First-principles data

Compound, Symmetry, Case, Method, Remark, Isotropic ⁶⁹Ga hyperfine coupling a [MHz], Axial ⁶⁹Ga hyperfine coupling b (A∥ = a + 2b) [MHz]
GaN, -, "Ca_Ga, charge 0, spin 1/2, about Cs symmetry, nucleus: Ga with 4 N at 1.94 to 1.96 Å, 3.4 Å from the atom with the most spin, mean of 2 alike", r2SCAN on HSE06 geometries, the isotropic part lacks core polarization; in a test radical the isotropic part was over 25% off the all-electron value, -8.97, 0.40
β-Ga2O3, C2/m, "Mg on Ga's site next to Mg on Ga's site, charge +1, spin 3/2, on the Ga site with 6 O at a mean 2.00 Å and the Ga site with 6 O at a mean 2.00 Å, about C1 symmetry, nucleus: Ga with 4 O at 1.81 to 1.91 Å, 3.63 Å from the atom with the most spin", hybrid DFT (HSE06), the isotropic part lacks core polarization, -26.9, 0.75